First-principles data

- Be5Al3B4 (space group P-43m): r²SCAN density 2.43 g/cm³, energy above competing phases 26 meV/atom, cohesive energy 4.60 eV/atom, states at Fermi level 0.13 per eV per atom
- ZnBe4O5 (space group P21): r²SCAN density 3.93 g/cm³, energy above competing phases 36 meV/atom, cohesive energy 5.76 eV/atom
- Na3Cu3SeS2 (space group Cmcm): r²SCAN+rVV10 density 3.40 g/cm³, energy above competing phases 109 meV/atom, cohesive energy 3.42 eV/atom
- Y4N3 (space group I-43m): PBEsol density 5.62 g/cm³, energy above competing phases 0 meV/atom, states at Fermi level 0.31 per eV per atom
- PdS2 (space group Pnnm): r²SCAN density 5.31 g/cm³, energy above competing phases 87 meV/atom, cohesive energy 3.59 eV/atom, states at Fermi level 0.48 per eV per atom; vs experiment: PdS2 (orthorhombic, Pbca): density = 4.71 g/cm³
- K5Na2Sr2Te3 (space group P-3m1): r²SCAN+rVV10 density 2.16 g/cm³, energy above competing phases 91 meV/atom, cohesive energy 2.41 eV/atom
- RuBe2Si (space group P4/mmm): PBEsol density 5.77 g/cm³, energy above competing phases 212 meV/atom, states at Fermi level 0.21 per eV per atom
- Cu7S3Cl4 (space group Cm): r²SCAN density 4.33 g/cm³, energy above competing phases 5 meV/atom, cohesive energy 3.43 eV/atom, states at Fermi level 0.48 per eV per atom
- orthorhombic InVO4: r²SCAN+rVV10 density 4.77 g/cm³, energy above competing phases -55 meV/atom, cohesive energy 5.48 eV/atom; vs experiment: InVO4 (phase not stated): density = 4.61 g/cm³ (crystalline phase)
- AgTe3 (space group R-3m): r²SCAN density 7.22 g/cm³, energy above competing phases 96 meV/atom, cohesive energy 2.36 eV/atom, states at Fermi level 0.61 per eV per atom
- LiTaSe2 (space group R3m): r²SCAN+rVV10 density 8.07 g/cm³, energy above competing phases 17 meV/atom, cohesive energy 4.98 eV/atom
- BiP (space group C2/m): PBEsol density 7.12 g/cm³, energy above competing phases 74 meV/atom, states at Fermi level 0.29 per eV per atom
- Cs2KAg (space group P21/m): r²SCAN density 2.49 g/cm³, cohesive energy 1.24 eV/atom, states at Fermi level 0.596 per eV per atom
- HfTi3N5 (space group Cmcm): PBEsol density 7.26 g/cm³, energy above competing phases 16 meV/atom, states at Fermi level 0.28 per eV per atom
- Mg2NbS2F3 (space group P-6m2): r²SCAN density 3.64 g/cm³, energy above competing phases 141 meV/atom, cohesive energy 4.95 eV/atom
- wurtzite-derived Mg2SbN3 (space group Cmc21): r²SCAN density 4.35 g/cm³, energy above competing phases -14 meV/atom, cohesive energy 3.92 eV/atom
- La3MnON4 (space group I4/mcm): r²SCAN density 6.89 g/cm³, energy above competing phases -45 meV/atom, cohesive energy 5.84 eV/atom
- PtTiO4 (space group Pnma): r²SCAN density 6.86 g/cm³, energy above competing phases 91 meV/atom, cohesive energy 5.51 eV/atom
- Ti4C2N (space group Cmmm): r²SCAN density 4.85 g/cm³, energy above competing phases 47 meV/atom, cohesive energy 6.74 eV/atom, states at Fermi level 0.36 per eV per atom
- Ca3Si2C2 (space group Cmcm): HSE06 density 2.32 g/cm³, energy above competing phases 54 meV/atom
- VO2F (space group Cmc21): r²SCAN+U density 3.16 g/cm³
- Ti3GeO8 (space group P-4m2): r²SCAN+U density 4.23 g/cm³, energy above competing phases 32 meV/atom
- MnFeSi4 (space group P4/mmm): r²SCAN density 4.93 g/cm³, energy above competing phases 61 meV/atom, cohesive energy 4.63 eV/atom, states at Fermi level 0.34 per eV per atom
- Y2O2Se (space group P-3m1): r²SCAN+rVV10 density 5.59 g/cm³, energy above competing phases -96 meV/atom, cohesive energy 6.89 eV/atom
- BaInP (space group Pnma): r²SCAN density 5.16 g/cm³, energy above competing phases 133 meV/atom, cohesive energy 3.44 eV/atom
- MgIn8Pb2 (space group I4/mmm): PBEsol density 7.90 g/cm³, energy above competing phases 11 meV/atom, states at Fermi level 0.48 per eV per atom
- CuAu-ordered CuAlSe2 (space group P-4m2): r²SCAN density 4.78 g/cm³, energy above competing phases 12 meV/atom, cohesive energy 3.88 eV/atom; vs experiment: CuAlSe2 (chalcopyrite, I-42d): density = 4.7 g/cm³
- Ni2FeF6 (space group P42/mnm): r²SCAN+U density 4.61 g/cm³, energy above competing phases 4 meV/atom
- TiP2O7 (space group P21/c): r²SCAN+rVV10 density 2.96 g/cm³, energy above competing phases -74 meV/atom, cohesive energy 5.92 eV/atom; vs experiment: TiP2O7 (cubic, Pa-3): density = 3.106 g/cm³ (x-ray data)
- W2RhPt3 (space group Pmm2): r²SCAN density 19.55 g/cm³, energy above competing phases -8 meV/atom, cohesive energy 6.74 eV/atom, states at Fermi level 0.48 per eV per atom
- LaY2Pt3Sb3 (space group P3m1): r²SCAN density 9.43 g/cm³, energy above competing phases 17 meV/atom, cohesive energy 5.43 eV/atom
- InAlO3 (space group Pnma): r²SCAN density 5.31 g/cm³, energy above competing phases 19 meV/atom, cohesive energy 5.46 eV/atom